First-principles data

[r²SCAN+rVV10] bare InP(001)(2×4) mixed-dimer surface, neutral Cd atom on In's site, 2.77 nm² surface cell: bond-averaged d(Cd–host) for Cd in the surface atomic layer = 2.76 Å, mean length of the Cd atom's bonds to the host (in the second atomic layer (a fourfold site next to one cation)) = 2.55 Å, mean length of the Cd atom's bonds to the host (in the second atomic layer (a fourfold site next to two cations)) = 2.71 Å, mean length of the Cd atom's bonds to the host (in the second atomic layer (a threefold site next to one cation)) = 2.64 Å, mean length of the Cd atom's bonds to the host in the fourth atomic layer = 2.59 Å, average Cd–host bond length for Cd in the sixth atomic layer = 2.56 Å